Computed values

crystal	symmetry	functional	alloy formation enthalpy from the I4/mmm parent compounds Cs2AgAuCl6 and Cs2AgAuBr6 [meV/atom]
Cs2AgAuBr3Cl3	Fmm2, orthorhombic	optB88-vdW	6.812